First-principles data

According to ωB97M-V//r2SCAN+rVV10, the ligand transfer O* + POCl3 → O-POCl2* + Cl*, which hands Cl to a top Zn atom (originally bonded to 3 O) on bare wurtzite ZnO(10-10) (1.34 nm² cell) (remark: not checked against measurements) has an adsorption energy of the reactant in the initial state, negative when bound of -1.13 eV and a reaction energy referenced to the separated reactants of -3.72 eV.
According to TASK on r2SCAN geometries, GaP (F-43m) at a substitutional S doping level of 3.9×10²⁰ cm⁻³ (P-site dopant fraction x = 1.56%) (neutral dopants arranged periodically, fixed undoped r2SCAN cell, without spin-orbit interaction) (remark: not checked against measurements) has a conduction band energy at the L point with respect to the CBM in the pristine host of 0.232 eV, a change in L-valley energy upon doping, measured from the conduction band edge of 0.021 eV, a Γ-valley energy relative to the conduction band minimum in the undoped host of 0.797 eV and a doping-induced shift of the Γ valley relative to the conduction band edge of 0.036 eV.
At the r2SCAN-D4/SMD//B3LYP-D4 level, the aqueous cleavage of the Si-O bond of Si-OH at a corner of the cage Si4O6, whose other corners bear H (a cluster model of SiO2) by HF2⁻ (3 added explicit waters, c(etchant) = 1 mol/L, along the associative path) (remark: this method missed its lab check) shows a ΔG of TS1 for Si-F bond formation at 25 °C with respect to the separate reactants of 27.8 kJ mol⁻¹, a ΔG for forming the first intermediate, an adduct, from the separate reactants at 25 °C of 0.5 kJ mol⁻¹, a Gibbs free energy of TS2 (Si–F bond formation and 3 H transfers) relative to the separated reactants at 25 °C of 18.7 kJ mol⁻¹, a Gibbs free energy of the second intermediate (adduct) relative to the separated reactants at 25 °C of -30.3 kJ mol⁻¹ and a ΔG‡ for Si-O bond cleavage via TS3 measured from the separated reactants at 25 °C of -0.7 kJ mol⁻¹.
According to HSE06-D3(BJ)//r2SCAN+rVV10, the reaction PH3(g) → PH2* + H* (dissociative adsorption; PH2 goes to the Al rest atom and H to the Al adatom) at an adatom and the nearest rest atom (bare Al and bare Al) on clean AlN(0001)-2×2 with Al adatoms (1.00 nm² cell) (remark: r2SCAN+rVV10 missed its lab check on barriers; a lower path may exist; one fragment hasn't reached its own site; other bonds change too) has an activation barrier for the reverse reaction of 1.40 eV.
At the HSE06 level, zirconium replacing hafnium complexed with indium replacing hafnium in baddeleyite-type HfO2 (charge +1, spin 1, about C1 symmetry, nucleus: O with 1 Zr at 2.04 Å and 2 Hf at 2.08 to 2.16 Å, 2.67 Å from the atom with the most spin) shows a ¹⁷O principal hyperfine coupling constant (smallest in magnitude) of 0.33 MHz, an intermediate-magnitude principal value of the ¹⁷O hyperfine tensor of 0.60 MHz, a ¹⁷O principal hyperfine coupling constant (largest in magnitude) of -20.2 MHz and an A_iso^core(¹⁷O) of 5.80 MHz.
At the transition-state theory on RPBE//r2SCAN+rVV10 level, the reaction O-AlMe2* + H2O → O-AlMe(OH)* + CH4 (co-reactant's ligand exchange; following O-H* + AlMe3 → O-AlMe2* + CH4; the grafted Al is bonded to one O and one OH of the surface) on a-Ta2O5 slab with a surface OH concentration of 4.7 per nm² (1.27 nm² supercell) (remark: r2SCAN+rVV10 missed its lab check on barriers; a lower path may exist; one patch of a glass that a learned potential made) shows a log10 of the gas-surface reaction rate per available site (s⁻¹) at a reactant partial pressure of 1 Torr and 100 °C of -8.8, a log10 of the gas-surface reaction rate per available site (s⁻¹) at a reactant partial pressure of 1 Torr and 200 °C of -6.8, a log10 of the gas-surface reaction rate per available site (s⁻¹) at a reactant partial pressure of 1 Torr and 300 °C of -5.4, a log10 of the gas-surface reaction rate per available site (s⁻¹) at a reactant partial pressure of 1 Torr and 400 °C of -4.4, a log10 of the rate constant (s⁻¹) for reaction from the adsorbed state at 100 °C of -0.2 and a log10 of the rate constant (s⁻¹) for reaction from the adsorbed state at 200 °C of 2.4.
At the HSE06 ΔSCF on r2SCAN geometries level, the O atom (of those within 4 Å) whose 1s level changes most at an O vacancy holding one H (charge +1) in non-crystalline In-Zn oxide of metal composition In:Zn = 1:5 (remark: not checked against measurements; a learned potential made the glass; without the cell's charged background, about 0.2 eV higher per unit of positive charge; some sites include a lasting rearrangement of the glass) shows a mean shift in O 1s core-electron binding energy (ΔCEBE) across 19 sites, measured from the oxygen average in the defect-free film of 0.10 eV, an O 1s BE shift vs. the defect-free film's O mean (lowest of 19 sites) of -0.88 eV, an O 1s core-level binding energy shift relative to the O average in the defect-free film (maximum over 19 sites) of 0.68 eV, an average O 1s binding energy of the 4 sites bonded to 2 In and 2 Zn minus the average for O in the defect-free film of 0.09 eV, an average O 1s binding energy of the 5 sites bonded to 1 In and 3 Zn minus the average for O in the defect-free film of 0.11 eV and an O 1s core-level shift (CLS) averaged over the 5 sites with 4 Zn as bonded neighbours and referenced to the mean O binding energy in the defect-free film of 0.32 eV.
According to ωB97M-V/SMD//B3LYP-D4 with no outer waters, the ligand exchange [Ge(OH)6]²⁻ + C2H6O2 → [Ge(C2H4O2)(OH)4]²⁻ + 2 H2O in water (ligand, in any protonation state: ethylene glycol) (remark: not checked against measurements, and ωB97M-V/SMD's mean absolute error on binding constants is 9.3 log units) has a logarithmic equilibrium constant log K at 25 °C of 3.7 and a standard-state reaction Gibbs free energy (25 °C) of -21.2 kJ mol⁻¹.
At the r²SCAN level, O diffusion along the Σ11 (113)[1-10] symmetric tilt grain boundary in bcc Mo (remark: this method missed its lab check) shows an energy of O in the substitutional position above its ground-state configuration there of 0.64 eV and an energy of interstitial O above the most favourable O configuration there of 0.00 eV.
At the PBEsol on rescaled r2SCAN geometries level, an extra C atom in amorphous W64B20N16 (in one cell, at the highest saddle of the easiest endless path, with nearby atoms B 1.68, W 2.02, W 2.08, W 2.22, W 2.35 Å away, without zero-point energy) (remark: not checked against measurements; a site's energy may be too low, if the glass itself settled; a most stable site has a host atom moved to another place, and a lower one may have been missed; for H in metallic glasses such barriers are mostly above the measured ones; a learned potential made the glass) shows a diffusion activation energy of 2.91 eV.
At the HSE06 level, an N vacancy near the interface of pseudomorphic Al0.5Ga0.5N on GaN(0001) (4.2 Å into the GaN from interface 1, the Ga face, (0001), of GaN against Al0.5Ga0.5N, at a site bonded to 4 Ga) (remark: one site in one model) shows a total spin moment in charge state +1 of 0.00 Bohr magnetons and a d(Ga–Ga), shortest across the vacancy in the +1 charge state of 3.19 Å.
According to r2SCAN ΔSCF on r2SCAN+rVV10 geometries, an N atom (in a molecule with no bond to the surface; bonded to 2 C and Mo; one of 2 alike) of intact adsorbed Mo(NtBu)2(NMe2)2 on hydroxyl-covered (0001) face of alpha-Al2O3 bearing 15.3 bridged OH groups per square nanometre (coverage 0.73 × 10¹⁴ cm⁻²) (remark: not checked against measurements) has a core-level N 1s binding-energy shift relative to N bonded to 2 C and Mo in gaseous Mo(NtBu)2(NMe2)2 of -0.66 eV, an initial-state part of the N 1s shift (relative to N bonded to 2 C and Mo in gaseous Mo(NtBu)2(NMe2)2) of 0.05 eV and a final-state (screening) part of the N 1s shift (relative to N bonded to 2 C and Mo in gaseous Mo(NtBu)2(NMe2)2) of -0.71 eV.
At the rev-vdW-DF2//r2SCAN+rVV10 level, initially unpassivated In0.5Ga0.5As(110) with chlorine adsorbed to an areal density of 2.7 atoms/nm² (1.46 nm² surface cell) (remark: a rebuilt layer, which a real surface needn't reach; r2SCAN+rVV10 missed its lab check on level shifts; the alloy is an ordered stand-in) shows a vacuum level shift relative to the unmodified surface, referenced to the electrostatic potential deep in the slab of 0.94 eV.
According to r2SCAN+rVV10, 4H-SiC(000-1), with one H on each top C atom, after adsorbing 2.0 HF per nm² (0.98 nm² cell) (remark: a rebuilt layer, which a real surface needn't reach; on the hexagonally stacked one of this polytype's two terraces; this method missed its lab check on level shifts) has a VBM of the upper half of the slab vs. vacuum of -5.11 eV and a vacuum-referenced CBM projected on the upper half of the slab of -2.18 eV.
According to HISS, beryllium replacing boron in h-BN (net spin moment: 1 μB for charge 0, 0 μB for charge -1) (remark: from an extrapolated curve; such barriers missed their lab check, and real ones can be far lower) has a classical hole capture barrier at charge -1 from the configuration coordinate diagram of 0.21 eV.
According to ωB97M-V/SMD//B3LYP-D4 with 12 explicit outer waters plus a DLPNO-CCSD(T) correction found without them, the aqueous equilibrium [Bi(NH3)2(H2O)6]³⁺ + NH3 ⇌ [Bi(NH3)3(H2O)5]³⁺ + H2O (remark: the same calculation in ωB97M-V/SMD missed its lab check; the method's mean absolute error on like measurements is 2.3 log units) has a decadic logarithm of the complexation constant at 25 °C of 2.3.